| crystal | system | method | remark | minimum log10 ratio of the uptake rate on Mo(110) to that on ZrO₂ at 150 °C | minimum log10 ratio of the uptake rate on Mo(110) to that on ZrO₂ at 250 °C | minimum log10 ratio of the uptake rate on Mo(110) to that on ZrO₂ at 350 °C | upper limit of log10 of the uptake rate on Mo(110) over that on ZrO₂ at 150 °C | upper limit of log10 of the uptake rate on Mo(110) over that on ZrO₂ at 250 °C | upper limit of log10 of the uptake rate on Mo(110) over that on ZrO₂ at 350 °C |
|---|---|---|---|---|---|---|---|---|---|
| clean Mo(110) vs. hydroxylated m-ZrO₂(1̄11) with 4.5 bridging OH/nm² | initial uptake of bis(ethylbenzene)molybdenum with no inhibitor, precursor at 10 Pa | transition-state theory on r2SCAN+rVV10 (no better than guessing on published processes) | this method missed its lab check on sticking probabilities; first steps on ideal surfaces, not a film's selectivity; the limits are for a further step that takes 1 s or no time; this approach missed its lab check on selectivity; uptake on Mo(110) may be too high; uptake on ZrO2 is rough | 8.2 | 7.7 | 7.3 | 12.6 | 11.5 | 10.5 |